Relaxed structures from a DFT study of Ir on In's site in InAl3As4 (P-43m)

They can include metastable forms and reference structures, such as a clean host or a free molecule. Learned potentials proposed many of the starting structures, and made any amorphous part.

A periodic cell (Al18As24In5Ir), relaxed in r2SCAN with forces of up to 0.10 eV/Å left:
48
Lattice="-5.7807 -5.7807 5.7807 -5.7807 5.7807 5.7807 -5.7807 0 -11.5614" pbc="T T T"
As -7.298 1.516 -7.28
Al -8.689 -2.948 -5.832
In -5.784 -0.006 -5.777
Al -8.643 2.959 -5.793
As -10.18 -4.467 -4.486
As -7.329 -1.532 -4.309
As -10.045 1.558 -4.309
Al -11.574 -2.979 -2.976
Al -14.362 0.04 -2.954
Al -11.545 3.006 -2.969
Al -5.806 -2.896 -2.914
Al -8.681 0.011 -2.918
Al -2.886 -0.02 -2.827
As -10.048 -1.564 -1.575
As -13.011 1.562 -1.58
As -7.313 -4.287 -1.542
As -4.335 -1.502 -1.499
As -15.767 -1.306 -1.482
As -7.286 1.492 -1.494
As -10.037 4.3 -1.514
In -11.531 0 -0.078
Al -8.672 -2.902 -0.002
Al -8.667 2.897 0
In -5.803 -0.004 0.066
As -10.034 -4.288 1.535
As -13.002 -1.495 1.491
As -1.55 -1.278 1.465
As -10.053 1.494 1.492
As -7.297 4.31 1.51
As -7.292 -1.56 1.569
As -4.331 1.557 1.573
Al -14.458 -0.025 2.822
Al -11.539 -2.894 2.908
Al -8.66 0.013 2.915
Al -2.973 0.038 2.947
Al -5.775 -2.98 2.973
Al -5.796 2.999 2.959
As -10.015 -1.529 4.302
As -4.302 -1.518 4.295
As -7.296 1.56 4.307
As -7.179 -4.461 4.491
Al -8.659 -2.94 5.829
In -11.552 0.004 5.766
In -5.776 0.026 5.773
Al -8.688 2.968 5.795
Ir -5.768 5.591 5.758
As -7.255 -1.512 7.256
As -10.041 1.521 7.28

A periodic cell (Al18As24In5Ir, atomic moments summing to 1.3 μB), relaxed in r2SCAN:
48
Lattice="-5.7807 -5.7807 5.7807 -5.7807 5.7807 5.7807 -5.7807 0 -11.5614" pbc="T T T"
As -7.328 1.541 -7.262
Al -8.7 -2.956 -5.804
In -5.816 -0.003 -5.787
Al -8.697 2.974 -5.769
As -10.12 -4.447 -4.339
As -13.053 -1.525 -4.285
As -7.322 -1.539 -4.297
As -10.059 1.535 -4.29
Al -11.571 -2.955 -2.922
Al -8.677 0.001 -2.913
Al -2.911 -0.019 -2.913
Al -5.768 2.882 -2.887
Al -11.543 2.969 -2.932
As -13.036 1.536 -1.555
As -7.274 -4.281 -1.498
As -10.049 -1.54 -1.548
As -4.304 -1.493 -1.518
As -7.287 1.49 -1.506
As -10.048 4.287 -1.49
Al -8.67 -2.898 -0.002
In -11.544 -0.002 -0.045
In -5.791 -0.003 0.036
Al -8.669 2.881 -0.002
As -1.447 -1.317 1.441
As -10.067 -4.282 1.493
As -13.034 -1.488 1.511
As -7.287 -1.539 1.54
As -10.052 1.492 1.502
As -4.305 1.535 1.55
As -7.289 4.292 1.481
Al -5.771 -2.958 2.917
Al -14.428 -0.018 2.907
Al -8.662 0 2.906
Al -2.919 0.026 2.919
Al -11.574 2.882 2.879
Al -5.798 2.969 2.923
As -7.227 -4.448 4.341
As -10.015 -1.543 4.287
As -4.285 -1.531 4.278
As -7.281 1.535 4.285
Ir -5.778 -5.776 5.777
Al -8.64 -2.955 5.8
In -11.52 -0.003 5.774
In -5.777 0.006 5.775
Al -8.64 2.973 5.764
As -10.012 1.54 7.258
Al -8.641 0.025 8.637
As -10.113 -1.323 10.114

A periodic cell (Al18As24In5Ir, charge +2), relaxed in r2SCAN with forces of up to 0.10 eV/Å left:
48
Lattice="-5.7807 -5.7807 5.7807 -5.7807 5.7807 5.7807 -5.7807 0 -11.5614" pbc="T T T"
Al -8.667 0.074 -8.666
As -7.308 1.539 -7.25
Al -8.666 -2.883 -5.857
In -5.792 -0.007 -5.758
Al -8.683 2.917 -5.71
As -10.178 -4.386 -4.402
As -7.318 -1.542 -4.29
As -10.046 1.487 -4.273
Al -11.625 -2.889 -2.892
Al -2.896 -0.057 -2.892
Al -8.66 -0.024 -2.889
Al -11.489 2.917 -2.915
Al -5.773 2.864 -2.877
As -13.044 1.543 -1.552
As -7.306 -4.291 -1.545
As -10.042 -1.557 -1.541
As -4.315 -1.503 -1.516
As -7.287 1.486 -1.5
As -10.055 4.291 -1.493
In -11.54 -0.01 -0.054
Al -8.669 -2.929 -0.009
In -5.796 -0.007 0.032
Al -8.671 2.876 -0.008
As -1.406 -1.379 1.386
As -10.036 -4.289 1.527
As -7.295 -1.553 1.521
As -13.024 -1.498 1.499
As -10.053 1.486 1.486
As -4.302 1.544 1.542
As -7.287 4.295 1.474
Al -5.724 -2.889 2.877
Al -14.446 -0.058 2.875
Al -8.68 -0.026 2.872
Al -11.572 2.864 2.859
Al -5.86 2.918 2.9
As -4.257 -1.485 4.243
As -10.021 -1.548 4.27
As -7.3 1.487 4.262
As -7.17 -4.387 4.391
In -11.544 -0.011 5.735
Al -8.663 2.914 5.701
Ir -5.786 -5.772 5.78
Al -8.674 -2.884 5.846
In -5.78 0.016 5.771
As -10.042 1.537 7.242
As -7.304 -1.476 7.304
Al -8.677 0.077 8.653
As -10.17 -1.372 10.17

A periodic cell (Al18As24In5Ir, charge -2), relaxed in r2SCAN:
48
Lattice="-5.7807 -5.7807 5.7807 -5.7807 5.7807 5.7807 -5.7807 0 -11.5614" pbc="T T T"
As -7.214 -1.23 -10.108
As -7.363 1.55 -7.267
As -10.082 -1.577 -7.247
Ir -11.55 -5.724 -5.778
Al -8.728 -3.028 -5.752
In -11.548 -0.001 -5.778
In -5.845 0.014 -5.807
Al -8.721 3.042 -5.805
As -10.085 -4.516 -4.291
As -13.018 -1.569 -4.307
As -7.328 -1.532 -4.296
As -10.068 1.58 -4.293
Al -11.534 -3.019 -2.941
Al -5.79 -2.874 -2.881
Al -14.389 -0.029 -2.923
Al -8.689 0.027 -2.925
Al -2.918 0.017 -2.942
Al -11.591 3.025 -2.941
As -13.03 1.533 -1.552
As -10.052 -1.522 -1.547
As -4.287 -1.474 -1.52
As -7.281 1.503 -1.508
As -10.044 4.289 -1.473
As -7.235 -4.263 -1.448
As -15.886 -1.233 -1.445
Al -8.661 -2.859 0.006
In -11.546 0.01 -0.033
In -5.774 0.013 0.041
Al -8.662 2.889 0.007
As -10.089 -4.263 1.462
As -13.035 -1.47 1.532
As -10.045 1.502 1.521
As -7.278 4.295 1.482
As -7.267 -1.521 1.558
As -4.294 1.533 1.565
Al -11.536 -2.875 2.892
Al -8.633 0.029 2.935
Al -2.933 -0.03 2.933
Al -5.789 -3.022 2.951
Al -14.407 0.017 2.955
Al -5.736 3.027 2.952
As -7.242 -4.515 4.305
As -9.991 -1.536 4.301
As -7.255 1.579 4.307
Al -8.596 -3.025 5.765
In -11.475 0.012 5.81
Al -8.6 3.041 5.819
As -9.961 1.549 7.275

A periodic cell (Al18As24In5Ir, charge -2, atomic moments summing to 1.3 μB), relaxed in r2SCAN:
48
Lattice="-5.7807 -5.7807 5.7807 -5.7807 5.7807 5.7807 -5.7807 0 -11.5614" pbc="T T T"
As -7.292 1.519 -7.288
Al -8.734 -2.955 -5.762
In -5.785 0.005 -5.793
Al -8.693 2.95 -5.826
As -10.2 -4.432 -4.432
As -7.31 -1.51 -4.295
As -10.065 1.545 -4.295
Al -11.538 -2.96 -2.966
Al -5.792 -2.874 -2.894
Al -8.683 0.023 -2.912
Al -11.6 2.961 -2.936
Al -2.838 0.042 -2.831
As -7.298 -4.273 -1.518
As -10.059 -1.518 -1.538
As -4.275 -1.499 -1.51
As -15.839 -1.387 -1.491
As -13.064 1.528 -1.529
As -7.28 1.506 -1.5
As -10.047 4.287 -1.517
Al -8.67 -2.872 -0.001
In -11.572 -0.001 -0.037
In -5.765 -0.002 0.025
Al -8.669 2.908 -0.001
As -10.045 -4.274 1.514
As -13.063 -1.493 1.503
As -7.279 -1.514 1.532
As -1.488 -1.372 1.473
As -10.061 1.505 1.496
As -4.277 1.524 1.523
As -7.29 4.293 1.512
Al -14.504 0.042 2.826
Al -11.551 -2.873 2.888
Al -8.657 0.023 2.908
Al -2.898 -0.012 2.898
Al -5.744 2.956 2.928
Al -5.805 -2.96 2.962
As -10.029 -1.512 4.288
As -4.283 -1.517 4.282
As -7.278 1.546 4.292
As -7.146 -4.429 4.428
Al -8.608 -2.952 5.76
In -11.551 0.008 5.782
In -5.777 -0.007 5.774
Al -8.645 2.953 5.826
Ir -5.772 5.601 5.765
As -7.273 -1.511 7.272
As -10.049 1.521 7.285
Al -8.659 -0.008 8.657

A periodic cell (Al18As24In5Ir, charge -4), relaxed in r2SCAN with forces of up to 0.20 eV/Å left:
48
Lattice="-5.7807 -5.7807 5.7807 -5.7807 5.7807 5.7807 -5.7807 0 -11.5614" pbc="T T T"
Al -8.559 -0.064 -8.754
As -10.005 -1.455 -7.31
As -7.285 1.503 -7.318
Al -8.731 2.9 -5.857
In -5.743 0.09 -5.751
Al -8.794 -2.962 -5.738
As -10.349 -4.486 -4.556
As -7.302 -1.514 -4.308
As -10.076 1.505 -4.281
As -13.11 -1.448 -4.223
Al -11.56 -2.973 -3.02
Al -5.788 -2.885 -2.892
Al -8.677 0 -2.913
Al -11.634 2.923 -2.93
Al -2.015 -0.5 -2.042
As -10.091 -1.525 -1.571
As -7.379 -4.259 -1.549
As -4.224 -1.59 -1.474
As -13.13 1.525 -1.508
As -7.289 1.535 -1.544
As -10.083 4.283 -1.518
In -11.623 -0.025 -0.07
In -5.727 0.019 -0.085
Al -8.755 -2.878 0.02
Al -8.68 2.909 -0.001
As -7.28 -1.436 1.431
As -13.127 -1.494 1.47
As -10.096 1.485 1.462
As -4.207 1.458 1.458
As -7.242 4.191 1.541
As -9.983 -4.301 1.59
Al -11.545 -2.864 2.803
Al -14.6 0.065 2.762
Al -5.778 -2.81 2.895
Al -8.679 0.01 2.878
Al -5.672 2.827 2.886
As -7.26 -4.002 4.306
As -10.126 -1.433 4.278
As -7.296 1.501 4.271
As -4.41 4.308 4.361
Ir -6.101 5.671 5.429
Al -8.675 -2.807 5.785
In -11.668 0.034 5.794
In -5.802 -0.037 5.767
Al -8.671 2.839 5.898
As -7.184 4.329 7.146
As -10.123 1.471 7.337
Al -8.786 -0.045 8.774

A periodic cell (Al18As24In5Ir, charge -3, atomic moments summing to 0.6 μB), relaxed in r2SCAN:
48
Lattice="-5.7807 -5.7807 5.7807 -5.7807 5.7807 5.7807 -5.7807 0 -11.5614" pbc="T T T"
Al -8.561 -0.052 -8.779
As -9.999 -1.459 -7.317
As -7.275 1.488 -7.333
Al -8.686 2.878 -5.833
Al -8.773 -2.947 -5.741
In -5.73 0.09 -5.75
As -10.32 -4.468 -4.544
As -7.287 -1.51 -4.312
As -10.059 1.499 -4.287
As -13.116 -1.442 -4.209
Al -11.553 -2.963 -3.013
Al -5.788 -2.895 -2.895
Al -8.668 -0.005 -2.913
Al -11.596 2.932 -2.949
Al -14.564 -0.038 -2.763
Al -2.063 -0.478 -2.077
As -10.083 -1.519 -1.576
As -7.379 -4.251 -1.529
As -4.235 -1.59 -1.47
As -13.11 1.544 -1.516
As -7.278 1.533 -1.549
As -10.071 4.294 -1.52
Ir -0.306 -0.058 -0.417
In -11.611 -0.025 -0.064
In -5.747 0.004 -0.068
Al -8.788 -2.901 0.029
Al -8.679 2.901 -0.009
As -7.299 -1.472 1.442
As -13.12 -1.486 1.486
As -10.088 1.488 1.464
As -4.232 1.465 1.463
As -7.25 4.199 1.535
As -9.969 -4.337 1.605
Al -11.534 -2.888 2.782
Al -14.582 0.07 2.772
Al -5.792 -2.816 2.913
Al -8.686 -0.003 2.876
Al -5.702 2.824 2.89
As -7.348 -3.983 4.315
As -10.145 -1.44 4.265
As -7.308 1.489 4.275
As -4.404 4.251 4.395
Al -8.725 -2.767 5.813
In -11.663 0.038 5.795
In -5.795 -0.028 5.771
Al -8.682 2.832 5.887
As -7.154 4.335 7.093
As -10.122 1.471 7.356

A periodic cell (Al18As24In5Ir, charge -1, atomic moments summing to 0.7 μB), relaxed in r2SCAN:
48
Lattice="-5.7807 -5.7807 5.7807 -5.7807 5.7807 5.7807 -5.7807 0 -11.5614" pbc="T T T"
Al -8.739 0.018 -8.597
As -10.085 -1.541 -7.254
As -7.325 1.545 -7.261
Al -8.722 -2.99 -5.785
In -11.551 0.024 -5.786
In -5.815 0.006 -5.785
Al -8.684 3.014 -5.8
Ir -11.547 5.613 -5.791
As -10.164 -4.496 -4.396
As -13.018 -1.537 -4.313
As -7.334 -1.532 -4.302
As -10.061 1.581 -4.3
Al -11.547 -2.991 -2.954
Al -14.365 0.019 -2.969
Al -5.796 -2.88 -2.898
Al -8.685 0.028 -2.924
Al -2.88 0.014 -2.881
Al -11.57 3.016 -2.936
As -10.048 -1.536 -1.562
As -13.027 1.545 -1.562
As -7.276 -4.271 -1.5
As -4.301 -1.479 -1.52
As -15.806 -1.281 -1.517
As -7.281 1.502 -1.503
As -10.038 4.303 -1.489
In -11.542 0.005 -0.053
Al -8.665 -2.876 0.001
In -5.783 0.003 0.046
Al -8.663 2.898 0.001
As -10.056 -4.273 1.5
As -13.025 -1.474 1.517
As -1.513 -1.267 1.504
As -10.049 1.502 1.504
As -7.286 4.309 1.486
As -7.276 -1.534 1.56
As -4.301 1.541 1.557
Al -11.536 -2.88 2.897
Al -14.45 0.014 2.879
Al -8.643 0.027 2.923
Al -5.759 3.013 2.928
Al -5.781 -2.994 2.954
As -9.993 -1.535 4.298
As -7.267 1.581 4.298
As -7.17 -4.498 4.398
Al -8.605 -2.989 5.785
In -11.51 0.008 5.776
Al -8.639 3.015 5.8
As -10.002 1.545 7.261

A periodic cell (Al18As24In5Ir, charge -1, atomic moments summing to 1.9 μB), relaxed in r2SCAN:
48
Lattice="-5.7807 -5.7807 5.7807 -5.7807 5.7807 5.7807 -5.7807 0 -11.5614" pbc="T T T"
Al -8.637 -0.008 -8.699
As -7.295 1.521 -7.285
Al -8.706 -2.918 -5.78
In -5.786 0.003 -5.789
Al -8.704 2.921 -5.797
As -10.148 -4.361 -4.37
As -7.296 -1.512 -4.285
As -10.057 1.506 -4.279
Al -11.558 -2.92 -2.928
Al -5.783 -2.886 -2.893
Al -8.672 0.001 -2.896
Al -2.854 0.018 -2.859
Al -11.576 2.921 -2.926
As -7.292 -4.281 -1.515
As -10.057 -1.517 -1.52
As -4.269 -1.505 -1.509
As -13.073 1.521 -1.524
As -7.28 1.5 -1.498
As -10.055 4.279 -1.514
Al -8.669 -2.89 -0.003
In -11.573 0 -0.026
In -5.762 -0.001 0.015
Al -8.67 2.9 -0.002
As -1.417 -1.412 1.416
As -10.048 -4.28 1.51
As -13.068 -1.501 1.501
As -7.28 -1.514 1.512
As -10.06 1.501 1.495
As -4.268 1.521 1.519
As -7.283 4.282 1.506
Al -11.559 -2.886 2.887
Al -5.783 -2.92 2.921
Al -14.485 0.018 2.853
Al -8.668 0.001 2.89
Al -5.766 2.921 2.921
As -10.041 -1.516 4.276
As -4.262 -1.504 4.26
As -7.284 1.507 4.275
As -7.193 -4.359 4.364
Al -8.632 -2.918 5.775
In -11.549 0.002 5.778
In -5.778 -0.011 5.776
Al -8.636 2.921 5.794
As -7.294 -1.499 7.295
As -10.046 1.52 7.28
Al -8.704 -0.007 8.694
As -10.143 -1.413 10.141
Ir -11.561 0 11.558

A periodic cell (Al18As24In5Ir, charge +1, atomic moments summing to 0.6 μB), relaxed in r2SCAN:
48
Lattice="-5.7807 -5.7807 5.7807 -5.7807 5.7807 5.7807 -5.7807 0 -11.5614" pbc="T T T"
As -7.297 1.526 -7.266
Al -8.67 -2.909 -5.846
In -5.783 -0.006 -5.767
Al -8.656 2.934 -5.752
As -10.16 -4.415 -4.438
As -13.058 -1.494 -4.276
As -7.318 -1.533 -4.3
As -10.045 1.523 -4.292
Al -11.593 -2.933 -2.933
Al -8.669 -0.005 -2.904
Al -2.893 -0.04 -2.858
Al -14.414 0.053 -2.924
Al -5.764 2.876 -2.874
Al -11.516 2.96 -2.943
As -10.043 -1.558 -1.557
As -13.026 1.55 -1.566
As -7.308 -4.289 -1.54
As -4.326 -1.502 -1.505
As -7.285 1.489 -1.496
As -10.044 4.294 -1.504
As -15.852 -1.342 -1.428
In -11.532 -0.002 -0.064
Al -8.67 -2.914 -0.003
Al -8.668 2.885 -0.003
In -5.801 -0.004 0.052
As -1.485 -1.334 1.426
As -10.034 -4.288 1.532
As -7.294 -1.555 1.548
As -13.01 -1.496 1.495
As -10.052 1.491 1.493
As -7.293 4.3 1.497
As -4.316 1.55 1.561
Al -5.751 -2.934 2.926
Al -14.446 -0.043 2.851
Al -8.67 -0.005 2.898
Al -2.925 0.054 2.919
Al -11.579 2.875 2.866
Al -5.825 2.961 2.936
As -10.022 -1.535 4.29
As -4.28 -1.501 4.268
As -7.295 1.525 4.287
As -7.192 -4.41 4.439
Al -8.679 2.936 5.749
Al -8.672 -2.905 5.842
In -11.552 -0.004 5.756
In -5.777 0.019 5.774
Ir -5.779 5.716 5.774
As -10.042 1.527 7.265

A periodic cell (Al18As24In5Ir, charge -3, atomic moments summing to 0.6 μB), relaxed in r2SCAN with forces of up to 0.18 eV/Å left:
48
Lattice="-5.7807 -5.7807 5.7807 -5.7807 5.7807 5.7807 -5.7807 0 -11.5614" pbc="T T T"
As -7.026 -1.22 -10.254
Al -8.57 -0.045 -8.728
As -7.343 1.524 -7.223
Al -9.514 -3.701 -6.266
Ir -11.283 -5.364 -5.851
In -11.495 -0.028 -5.794
Al -8.757 2.972 -5.787
In -5.877 -0.023 -5.675
As -13.012 -1.565 -4.319
As -7.406 -1.581 -4.295
As -10.075 1.54 -4.242
As -10.008 -4.33 -3.99
Al -5.839 -2.792 -2.865
Al -8.638 -0.009 -2.896
Al -2.861 0.032 -2.895
Al -11.639 2.996 -2.941
Al -11.573 -2.928 -2.823
As -13.118 1.501 -1.571
As -4.244 -1.474 -1.493
As -10.098 -1.444 -1.458
As -7.282 1.536 -1.489
As -7.238 -4.26 -1.412
As -15.93 -1.313 -1.41
As -10.101 4.253 -1.417
Al -8.702 -2.855 0.003
In -11.622 0.078 0.025
In -5.735 0.057 0.006
Al -8.683 2.886 0.039
As -10.065 -4.259 1.507
As -13.086 -1.474 1.546
As -7.309 -1.438 1.463
As -4.223 1.536 1.53
As -7.256 4.278 1.505
As -10.084 1.54 1.567
Al -5.831 -2.878 2.83
Al -11.551 -2.859 2.895
Al -8.661 0.038 2.92
Al -5.713 2.96 2.95
Al -14.435 -0.033 3.047
As -7.167 -4.371 4.238
As -4.281 -1.533 4.185
As -10.016 -1.509 4.295
As -7.246 1.532 4.301
Al -8.568 -2.978 5.719
In -11.479 0.032 5.835
Al -8.539 3.026 5.833
As -9.961 1.565 7.28
Al -8.641 -0.082 8.634

A periodic cell (Al18As24In5Ir, charge -2, atomic moments summing to 1.3 μB), relaxed in r2SCAN with forces of up to 0.13 eV/Å left:
48
Lattice="-5.7807 -5.7807 5.7807 -5.7807 5.7807 5.7807 -5.7807 0 -11.5614" pbc="T T T"
As -7.063 -1.264 -10.232
Al -8.568 -0.038 -8.706
As -7.316 1.512 -7.207
Al -9.541 -3.749 -6.333
Ir -11.293 -5.517 -5.896
In -11.479 -0.021 -5.798
Al -8.724 2.934 -5.755
In -5.846 -0.031 -5.644
As -7.407 -1.579 -4.294
As -13.006 -1.542 -4.327
As -10.071 1.532 -4.23
As -10.087 -4.31 -4.067
Al -5.836 -2.782 -2.874
Al -8.626 -0.012 -2.886
Al -11.624 2.986 -2.924
Al -11.599 -2.894 -2.81
Al -2.828 0.034 -2.838
As -13.113 1.501 -1.566
As -7.275 -4.252 -1.452
As -10.093 -1.456 -1.461
As -4.244 -1.47 -1.481
As -15.833 -1.366 -1.462
As -7.282 1.546 -1.48
As -10.092 4.27 -1.425
Al -8.706 -2.862 0.009
In -11.611 0.073 0.023
In -5.737 0.064 0.009
Al -8.679 2.902 0.045
As -10.038 -4.258 1.549
As -13.077 -1.474 1.541
As -7.321 -1.427 1.456
As -4.227 1.535 1.548
As -7.254 4.298 1.523
As -10.083 1.547 1.561
Al -5.827 -2.831 2.809
Al -11.55 -2.855 2.911
Al -8.666 0.046 2.917
Al -5.735 2.947 2.947
Al -14.464 -0.024 2.996
As -4.275 -1.54 4.192
As -7.136 -4.288 4.298
As -10.021 -1.494 4.301
As -7.243 1.527 4.306
Al -8.605 -2.935 5.758
In -11.511 0.041 5.81
Al -8.563 2.999 5.825
As -9.993 1.564 7.276
Al -8.613 -0.049 8.597

A periodic cell (Al36As48In11Ir, atomic moments summing to 1.3 μB), relaxed in r2SCAN:
96
Lattice="5.7807 11.5614 5.7807 5.7807 5.7807 -11.5614 -5.7807 11.5614 -5.7807" pbc="T T T"
As 1.406 18.668 -15.9
Al 0.011 14.528 -14.487
As 4.263 18.861 -13.077
As 1.511 15.844 -13.045
In 0.001 11.594 -11.582
In 5.774 11.559 -11.566
Al 2.894 14.451 -11.552
In -0.001 17.361 -11.558
Al 2.891 20.243 -11.564
As 4.276 10.041 -10.068
As -1.499 15.837 -10.063
As 4.275 15.848 -10.057
As 1.512 18.862 -10.051
As 7.286 18.864 -10.054
As 4.279 21.643 -10.069
As 1.516 13.069 -10.046
Al 2.877 5.825 -8.668
Al 5.766 8.62 -8.7
Al -0.018 8.691 -8.672
Al 2.892 11.54 -8.674
Al -2.891 11.59 -8.687
Al 8.666 11.563 -8.674
Al 0.009 14.463 -8.668
Al 5.775 14.455 -8.676
Al 2.888 17.348 -8.667
Al 5.779 20.251 -8.677
Al 2.891 23.142 -8.682
As 4.258 7.306 -7.271
As 7.278 10.037 -7.312
As 1.498 10.057 -7.279
As -1.502 13.078 -7.302
As 4.264 13.074 -7.3
As 1.499 15.856 -7.272
As 7.265 15.857 -7.296
As 4.26 18.875 -7.299
As 1.497 21.64 -7.293
As 7.297 21.612 -7.281
As 4.275 24.676 -7.329
As 10.116 18.702 -7.207
Al 2.89 2.91 -5.796
In -0.015 5.806 -5.779
Al -2.92 8.738 -5.779
Al 2.89 8.687 -5.764
In 0.002 11.579 -5.781
In 5.803 11.587 -5.8
Al -2.939 14.383 -5.788
Al 2.889 14.46 -5.78
Al 8.712 14.542 -5.796
In -0.026 17.355 -5.764
In 5.768 17.369 -5.789
Al 2.875 20.249 -5.784
Al 8.688 20.19 -5.783
As 1.513 7.288 -4.261
As -1.488 10.064 -4.274
As 4.293 10.082 -4.28
As 1.509 13.082 -4.27
As 7.324 13.12 -4.293
As -1.544 15.807 -4.284
As 4.269 15.858 -4.282
As 10.145 16.04 -4.343
As 1.487 18.884 -4.252
As 7.265 18.87 -4.27
As 4.268 21.637 -4.292
Al 2.887 5.758 -2.887
Al 0.004 8.672 -2.888
Al 5.78 8.679 -2.891
Al -2.885 11.538 -2.883
Al 2.891 11.567 -2.892
Al -0.005 14.46 -2.889
Al 5.779 14.469 -2.904
Al 2.879 17.359 -2.89
Al -0.009 20.307 -2.867
As 1.492 4.257 -1.502
As -1.512 7.295 -1.512
As 4.26 7.293 -1.516
As 1.502 10.065 -1.507
As 4.262 13.095 -1.522
As 1.492 15.86 -1.503
As 7.278 15.855 -1.516
As -1.516 18.885 -1.521
As 4.24 18.885 -1.506
As 1.441 21.779 -1.436
Al 2.883 8.674 -0.005
In -0.004 11.575 -0.003
In 5.77 11.588 -0.012
Al 2.882 14.468 0
In -0.004 17.387 -0.005
As 1.501 7.29 1.502
As 4.268 10.072 1.482
As 7.292 13.084 1.486
As 4.282 15.824 1.522
As 1.509 18.88 1.507
Al 2.883 11.556 2.879
Al 5.779 14.4 2.915
Al 2.886 17.346 2.886
Ir 5.782 11.567 5.762

A periodic cell (Al36As48In11Ir, charge +2), relaxed in r2SCAN:
96
Lattice="5.7807 11.5614 5.7807 5.7807 5.7807 -11.5614 -5.7807 11.5614 -5.7807" pbc="T T T"
As 1.372 18.728 -15.966
Al 0.053 14.463 -14.457
Al 2.883 17.295 -14.454
Al 2.905 11.546 -14.432
As 4.263 13.088 -13.074
As 4.248 18.853 -13.09
As 4.258 24.611 -13.078
As 1.497 15.846 -13.047
In 0 11.585 -11.551
In 5.776 11.6 -11.561
Al 2.895 14.459 -11.551
In 5.782 17.351 -11.556
Al 2.883 20.222 -11.561
In 5.778 23.119 -11.56
Ir 5.779 28.886 -11.555
Al 2.895 8.672 -11.487
In -0.004 17.356 -11.542
As 4.275 10.089 -10.053
As -1.51 15.841 -10.052
As 4.271 15.853 -10.055
As 4.283 21.607 -10.062
As 1.506 13.083 -10.047
As 7.291 13.083 -10.046
As 1.508 18.854 -10.043
As 7.316 18.857 -10.02
As 7.294 24.608 -10.042
Al 2.884 5.85 -8.677
Al 5.715 8.667 -8.681
Al 8.65 11.541 -8.687
Al -2.901 11.632 -8.673
Al 2.878 11.574 -8.66
Al 0.007 14.476 -8.667
Al 5.767 14.457 -8.68
Al 2.885 17.346 -8.658
Al 8.678 17.289 -8.659
Al 5.782 20.228 -8.657
Al 2.901 23.117 -8.685
Al -0.025 8.699 -8.649
As 4.262 7.297 -7.271
As 7.278 10.019 -7.315
As 1.505 10.06 -7.286
As -1.496 13.078 -7.293
As 4.265 13.086 -7.29
As 7.261 15.848 -7.282
As 1.499 15.854 -7.262
As 4.253 18.871 -7.278
As 1.505 21.636 -7.29
As 7.308 21.588 -7.264
As 4.275 24.652 -7.319
As 10.194 18.722 -7.143
Al 2.907 2.918 -5.8
In 0.005 5.804 -5.775
Al 2.889 8.696 -5.768
In 0.015 11.575 -5.78
In 5.789 11.575 -5.807
Al -2.905 14.449 -5.84
Al 2.887 14.463 -5.768
Al 8.671 14.463 -5.839
In -0.029 17.356 -5.767
In 5.756 17.362 -5.779
Al 2.865 20.247 -5.774
Al -2.902 8.683 -5.721
As 10.161 15.96 -4.387
As 1.509 7.301 -4.269
As -1.491 10.067 -4.279
As 4.295 10.074 -4.278
As 1.514 13.073 -4.267
As 7.32 13.092 -4.285
As -1.538 15.802 -4.278
As 4.267 15.857 -4.27
As 7.253 18.869 -4.261
As 4.238 21.636 -4.258
As 1.49 18.874 -4.235
Al 0.07 2.891 -2.881
Al 2.898 5.793 -2.897
Al 0.005 8.678 -2.881
Al 5.787 8.681 -2.889
Al 2.899 11.565 -2.89
Al -0.005 14.441 -2.893
Al 5.781 14.465 -2.909
Al 2.871 17.338 -2.873
Al -0.065 20.245 -2.883
As 1.504 4.308 -1.501
As 4.267 7.305 -1.509
As 1.503 10.071 -1.506
As 4.277 13.089 -1.521
As 1.495 15.825 -1.493
As 7.298 15.854 -1.536
As 4.236 18.872 -1.499
As 1.386 21.744 -1.393
Al 2.876 8.676 -0.007
In 5.777 11.58 -0.02
Al 2.898 14.446 0.007
As 4.274 10.067 1.485
As 7.295 13.088 1.478
As 4.293 15.806 1.532
